Calculated properties

Ru (No. 194), substrate-free layer, 1.07 nm thick, parallel to the (0001) plane, 5 layers of atoms, upper face decorated with ordered chlorine adatoms (7.9 nm⁻²), J ∥ [1-100], T = 300 K by PBEsol on rescaled r2SCAN geometries (remark: not checked against measurements; the adsorbed atoms are so close that they probably repel and overlap) -> ballistic-limit G/W (chemical potential shift Δμ = -0.2 eV) 18.2 G₀/nm, ballistic-limit G/W (chemical potential shift Δμ = -0.1 eV) 19.5 G₀/nm, ballistic-limit G/W (chemical potential shift Δμ = +0.1 eV) 20.4 G₀/nm, ballistic-limit G/W (chemical potential shift Δμ = +0.2 eV) 21.0 G₀/nm
Pt (No. 225), substrate-free layer, 0.69 nm thick, parallel to the (110) plane, conduction along [001] at 300 K, 5 atomic planes thick by r2SCAN on rescaled PBEsol geometries (remark: not checked against measurements) -> Sharvin conductance per unit width 16.1 G₀/nm, ballistic conductance per unit cross-sectional area 1.79 ×10¹⁵ S/m², ballistic conductance per unit area normalised by its bulk value 0.865, conductivity relative to bulk at the same constant relaxation time 0.663
Rh (No. 225), substrate-free layer, 0.19 nm thick, parallel to the (100) plane, thickness 1 ML, temperature 300 K, current direction [001] by RPBE on rescaled r2SCAN geometries (remark: not checked against measurements) -> Sharvin conductance per unit width 7.03 G₀/nm, ballistic conductance per unit cross-sectional area 2.83 ×10¹⁵ S/m², ballistic conductance per unit area normalised by its bulk value 1.21, conductivity relative to bulk at the same constant relaxation time 1.14, majority-spin ballistic conductance fraction G_maj/(G_maj + G_min) 29 %
MoP (P-6m2), free-standing 1.75 nm thick (0001) film, 11 atomic layers, both faces Mo-terminated, with 5.5 H atoms/nm² adsorbed in an ordered layer on the top face, 300 K, current along [1-100] by RPBE on rescaled r2SCAN geometries (remark: not checked against measurements) -> Sharvin conductance per unit width 13.2 G₀/nm, ballistic conductance per unit cross-sectional area 0.581 ×10¹⁵ S/m², ballistic conductance per unit area normalised by its bulk value 0.973, conductivity relative to bulk at the same constant relaxation time 0.599, ballistic conductance normalised by that of the bare film for the same transport direction 0.960
W (No. 229), substrate-free layer, 3.01 nm thick, parallel to the (100) plane, conduction along [011] at 300 K, 19 atomic planes thick by PBEsol + non-self-consistent spin-orbit coupling on rescaled r2SCAN geometries (remark: not checked against measurements) -> ballistic-limit G/W (chemical potential shift Δμ = -0.2 eV) 20.1 G₀/nm, ballistic-limit G/W (chemical potential shift Δμ = -0.1 eV) 21.1 G₀/nm, ballistic-limit G/W (chemical potential shift Δμ = +0.1 eV) 21.8 G₀/nm, ballistic-limit G/W (chemical potential shift Δμ = +0.2 eV) 24.7 G₀/nm
Ir (No. 225), substrate-free layer, 0.67 nm thick, parallel to the (111) plane, conduction along [1-21] at 300 K, 3 atomic planes thick by RPBE on rescaled r2SCAN geometries (remark: not checked against measurements) -> Sharvin conductance per unit width 17.5 G₀/nm, ballistic conductance per unit cross-sectional area 2.02 ×10¹⁵ S/m², ballistic conductance per unit area normalised by its bulk value 1.02, conductivity relative to bulk at the same constant relaxation time 0.805
Pd2Si (No. 189), substrate-free layer, 0.55 nm thick, parallel to the (0001) plane, [11-20] transport at 300 K, slab of 3 atomic layers, each face cut at a mixed Pd–Si layer 1.75 Å above the next such layer by PBEsol + non-self-consistent spin-orbit coupling on rescaled r2SCAN geometries (remark: not checked against measurements) -> Sharvin conductance per unit width 4.76 G₀/nm, ballistic conductance per unit cross-sectional area 0.681 ×10¹⁵ S/m², ballistic conductance per unit area normalised by its bulk value 1.95, conductivity relative to bulk at the same constant relaxation time 1.13
TaN (No. 187), substrate-free layer, 0.43 nm thick, parallel to the (0001) plane, 3-atomic-layer slab, Ta termination on both surfaces, 300 K, current ∥ [11-20] by r2SCAN (remark: not checked against measurements; magnetic here, unlike the bulk, perhaps spuriously; functionals differ widely on its moments) -> ballistic-limit G/W (chemical potential shift Δμ = -0.2 eV) 8.74 G₀/nm, ballistic-limit G/W (chemical potential shift Δμ = -0.1 eV) 7.57 G₀/nm, ballistic-limit G/W (chemical potential shift Δμ = +0.1 eV) 6.04 G₀/nm, ballistic-limit G/W (chemical potential shift Δμ = +0.2 eV) 5.00 G₀/nm